At the HSE06 level, Zr incorporated on the Hf sublattice paired with Y incorporated on the Hf sublattice in o-HfO₂ [Pca2₁, #29] (charge +1, spin 1, about C1 symmetry, nucleus: Hf with 7 O at 2.05 to 2.21 Å, 4.2 Å from the atom with the most spin) (remark: the electron may be partly the host's own; the isotropic part lacks core polarization) shows a ¹⁷⁷Hf principal hyperfine coupling constant (smallest in magnitude) of -10.5 MHz, a ¹⁷⁷Hf principal hyperfine coupling constant (middle by magnitude) of -11.3 MHz and a principal component of A(¹⁷⁷Hf) with the largest absolute value of -11.9 MHz.

At the PBE0-D3(BJ)/SMD//B3LYP-D4 level, hydrolysis of the Si–N bond in the silicon nitride cluster model Si(NH₂)₃-NH₂ by water in aqueous solution (no extra explicit H2O, [etchant] = 1 M, alternative associative pathway, not the lowest found) (remark: this method missed its lab check; ωB97M-V's Si-N barriers are far below those from measured etch rates) shows a Gibbs energy of activation at 25 °C taken as the largest increase from the reactants or any preceding minimum of 97.7 kJ/mol.

At the r²SCAN+rVV10 level, initially bare rutile SnO2(110), after adsorbing 7.0 HF per nm² (1.29 nm² cell) (remark: sensitive to the slab's thickness) shows a mean net atomic charge (Bader) before modification, surface Sn that gains 1 added F neighbours of 2.53 e, a mean Bader charge of surface Sn bonded to 1 added F, after modification of 2.65 e, a dbb(Sn–O), mean over intact back bonds, before modification, surface Sn bonded to 1 added F of 2.035 Å and an average length of the unbroken Sn–O back bonds after surface modification, for surface Sn atoms with 1 added F attached of 2.071 Å.

According to RPBE, an N dangling bond (backed by two Si) near the interface of Si3N4 on the polar faces of Al0.25Ga0.75N (1.8 Å into the amorphous Si3N4 from interface 2, the N face, (000-1), of Al0.25Ga0.75N against Si3N4, total charge 0, reaction: N• + H2 → N-H + H) (remark: one path at one site in one model; not checked against measurements) has a reaction energy at infinite separation of reactants and products of 0.16 eV.

According to r2SCAN, interstitial Re in amorphous Ti₃₅Al₁₅N₅₀ (initially placed in the largest voids and relaxed, averaged over sites) (remark: a learned potential made the glass) has an electrons lost by Re at its resting site (Bader analysis) of 0.27 e, a volume enclosed by the zero-flux surfaces around Re at its equilibrium site of 18.9 Å³, a local magnetic moment of Re in the relaxed position of 0 Bohr magnetons and an equilibrium distance between Re and the closest atom of 2.02 Å.

At the r²SCAN+rVV10 level, the etch reaction CuCl2(s) + 2 PF3(g) → CuCl2(PF3)2(g) of bulk CuCl2 [C2/m] shows an energy of the overall reaction per atom removed of 0.60 eV.

At the r²SCAN with half a core hole level, an O atom (of a hydroxyl; neighbours In at 2.23 Å (which has 5 O), In at 2.31 Å (5 O), In at 2.38 Å (5 O); H at 0.980 Å; 0.98 Å from the defect) at interstitial H (charge +1; as a hydroxyl; nearest metals In at 2.6 Å, In at 2.7 Å, In at 2.8 Å, In at 2.9 Å and In at 2.9 Å) in amorphous In2O3 (remark: such values missed their lab check; a learned potential made the glass) shows an O K-edge absorption onset shift relative to the same atom without the defect of 2.44 eV and an O K-edge NEXAFS centroid shift referenced to the same atom without the defect of 1.53 eV.

At the PBE0-D3(BJ) on r²SCAN+rVV10 geometries level, the reaction Hf-N + H2 → Hf-H + H-N of one molecule with one Hf-N bond in amorphous Hf2Si2O5N2 (lowest found in a search over such bonds) (remark: barely checked against measurements; a learned potential made the glass; probably about 0.2 eV too low, to judge by coupled cluster on molecules; the search is unsure in glasses with a metal; not counting bonds whose product is barely a minimum; the attacked bond doesn't fully break) shows a reaction barrier measured from the free molecule and the empty glass of 0.44 eV.

At the r2SCAN level, Ge incorporated on the Hf sublattice in tetragonal Hf1 O4 Si1 [I4₁/amd, #141] (total magnetization (μB): 1 for q = -1, 0 for q = -2) (remark: one charge is never the lowest (negative U); such energies were too low in their lab check) shows a vertical emission energy for radiative capture of an electron by the defect in charge state -1 of 1.40 eV, an E_abs for electron photoemission to the conduction band from q = -2 (vertical) of 4.01 eV, a classical (Franck-Condon) emission energy for radiative hole capture at charge -2 of 1.98 eV and a vertical hole photoionization energy of the defect in charge state -1 of 4.59 eV.

According to r²SCAN on HSE06 geometries, an interstitial Na atom paired with Al incorporated on the Si sublattice in alpha-quartz SiO₂ [P3₂21, #154] (charge +1, spin 1/2, about C1 symmetry, nucleus: O with 2 Si at 1.60 to 1.63 Å, 2.57 Å from the atom with the most spin) (remark: HSE06, which gave the structure, may spread the hole too far; in a test radical the isotropic part was over 25% off the all-electron value) has an a_iso(¹⁷O) of -13.6 MHz and a ¹⁷O anisotropic hfi parameter (A∥ − a)/2 of -13.5 MHz.

According to r²SCAN+rVV10//rev-vdW-DF2, CH3O adsorbed on Ru(10-15) precovered with 2.4 Me-amd per nm² (1.69 nm² cell, Me-amd: N,N'-dimethylacetamidinate) (remark: the same calculation in rev-vdW-DF2 missed its lab check on clean surfaces) has a ΔEf (vs. CH₄(g), H₂O(g), H₂(g)) of 0.42 eV.

At the CCSD(T)//ωB97X-D3(BJ) level, gaseous YEt2(OH) (name: diethyl(hydroxo)yttrium) (remark: not checked against measurements) shows a first vertical ionization energy of 7.83 eV, a first adiabatic ionization energy (cation relaxes to a rearranged structure) of 7.08 eV, an adiabatic electron affinity (rearranged anion) of 0.53 eV and a VDE of the rearranged anion of 0.84 eV.

According to optB86b-vdW, the AbbA BaC-stacked SnSSe/GaSe heterobilayer with SnSSe on top, ordered S-Sn-Se from the bottom (stacking written from the bottom layer up, anion sites capitalized, lattice mismatch fully accommodated by strain) (remark: not checked against measurements) has a valence band edge referenced to the upper vacuum level of -5.697 eV and an EC − E_vac,top of -5.309 eV.

According to HSE06, regular Al–O bond, near-interface, Al₂O₃ on GaN(0001) (1.1 Å into the amorphous Al2O3 from interface 2, the N face, (000-1), of GaN against Al2O3, total charge 0, reaction: Al-O + H2 → Al-H + H-O) (remark: one path at one site in one model; not checked against measurements) has an Ea (forward) of 1.63 eV, a reverse barrier of 0.36 eV and a ΔE = E_final − E_initial of 1.26 eV.

According to binary-encounter-Bethe (BEB) theory on G0W0 levels//ωB97X-D3(BJ), gaseous InH(NMe2)2 (name: bis(dimethylamido)hydridoindium) (remark: this method missed its lab check) has a peak electron-impact total ionization cross section (TICS) of 22.6 Å².

At the HSE06 at r²SCAN's lattice level, O incorporated on the C sublattice paired with a C-on-Si antisite defect in 4H-SiC (4H polytype, charge +1, Cs symmetry, local vibrational mode: the 3rd highest of 3, mostly of atoms other than the defect's C and O, in a phonon gap) (remark: its lab check passed, but had no case like this) shows a harmonic frequency of 709 cm^-1.

According to PBEsol ΔSCF on HSE06 geometries, a Hf atom (bonded to 5 O at 2.01 to 2.13 Å; 2.3 Å from the defect's centre; 1.0 Å into the amorphous HfO2 from the interface) at an O vacancy (charge 0; 0.4 Å into the amorphous HfO2 from the interface) in a stack of a-HfO₂/a-In₃GaZn₂O₈ stack (remark: atoms' shifts narrowly missed their lab check; one small model of the interface; the frozen core made Hf's shifts 21% too large in test molecules) has a Hf 4f XPS peak shift toward higher binding energy from the average position inside the amorphous HfO₂ before the defect is introduced of 0.08 eV, an initial-state contribution to the Hf 4f core-level shift relative to the mean line position inside defect-free amorphous HfO₂ of 0.22 eV and a core-hole relaxation contribution to the Hf 4f chemical shift vs. the defect-free a-HfO₂ interior average of -0.14 eV.

According to r2SCAN, interstitial H in amorphous In-Sn-Zn oxide (In:Sn:Zn = 1:1:1) (charge -1, as a hydroxyl whose O is bonded to Zn at 2.05 Å, In at 2.18 Å, In at 2.58 Å, with the next O 1.59 Å from H) (remark: a learned potential made the glass; this method's wavenumbers just missed their lab check) has a harmonic O–H stretch wavenumber of 3064 cm^-1, a R_O-H of 0.996 Å and a QB(H) of 0.61 e.

At the r²SCAN with semicore states level, an O atom (bonded to 3 In at 2.07 to 2.10 Å) in amorphous multicomponent oxide with In, Ga and Zn cations in a mole ratio of 3:1:1 (quenched structure 5, no defects) (remark: such values missed their lab check; a learned potential made the glass) shows a ¹⁷O NMR quadrupolar coupling parameter C_Q of 3.90 MHz.

At the ωB97M-V/C-PCM//B3LYP-D4 level, the aqueous oxidation of the Ge-H bond of Ge(SiH3)2(OH)-H (a cluster model of SiGe) by H2O2 (3 further explicit waters, etchant at 1 mol/L, multistep oxidation) (remark: this method missed its lab check; probably too high, as this functional overestimates saddles with a long O-O bond; ωB97M-V's barriers for Ge and SiGe are far above those from measured etch rates) shows a Gibbs energy of activation at 25 °C taken as the largest increase from the reactants or any preceding minimum of 155.0 kJ/mol and a log₁₀(k_TST/s⁻¹) per bond (25 °C, [etchant] = 1 M) of -14.4.

According to PBEsol, an interstitial vanadium atom in fluorite CaF₂ (lowest-energy structure on the migration pathway) (remark: depends on the cell's size; the supercell may bias an open shell's anisotropy; not checked against measurements) has a P_min (q = +2, EF at VBM), lowest principal value of the elastic dipole tensor Pij (P > 0 for expansion) of 8.9 eV, an intermediate principal value of the elastic dipole tensor (positive = expansive) for charge state +2, Fermi level at the VBM of 8.9 eV and an elastic dipole tensor, max. principal value (q = +2, EF at VBM, > 0 for expansion) of 16.4 eV.

At the r²SCAN on r²SCAN+rVV10 geometries level, the reaction Ta-N + H2S → Ta-SH + H-N of one molecule with one Ta-N bond in amorphous Ta3N5 (at the bond with the lowest transition state found) (remark: barely checked against measurements; a learned potential made the glass; probably about 0.2 eV too low, to judge by coupled cluster on molecules; the search is unsure in glasses with a metal; the molecule may have easier ways to react; the attacked bond doesn't fully break) shows an activation energy relative to the molecule's lowest-energy state next to the bond of 0.31 eV.

At the PBEsol at r²SCAN's lattice level, Al on La's site next to Hf on La's site in hexagonal La2O3 [P-3m1] (charge -1, C1 symmetry, local vibrational mode: the 3rd highest of 4 found about its light atoms, mostly of atoms other than the defect's Al) (remark: its lab check passed, but had no case like this) shows a harmonic frequency of 633 cm^-1.

According to r2SCAN, an O atom (bonded to 1 In and 3 Zn; 3.50 Å from the defect) at an O vacancy (charge 0; the missing O was bonded to 4 Zn; nearest metals Zn at 1.6 Å, Zn at 1.7 Å, Zn at 1.8 Å, Zn at 2.4 Å and Zn at 3.4 Å) in amorphous In-Zn oxide (In:Zn = 1:2) (remark: not checked against measurements; a learned potential made the glass; with the core hole its sign may differ) has an O 1s binding energy shift in the initial-state approximation, relative to the O mean in the pristine film of -0.17 eV and an initial-state chemical shift of the O 1s XPS binding energy from the same atom's defect-free value of -0.05 eV.